Simulation summary

Compound; Symmetry; Method; Atomization energy per atom [eV atom⁻¹]
CO₂ (carbon dioxide); Cmce, #64; AFQMC; 5.703